Crystal  Symmetry  Case  Method  Strain energy [meV per atom]  Average in-plane stress (σ_xx + σ_yy)/2 (tensile > 0) [GPa]
MgAg2SnS4  P-42m  -3% biaxial strain in the (001) plane, other dimensions held  SOGGA  18.47  -4.529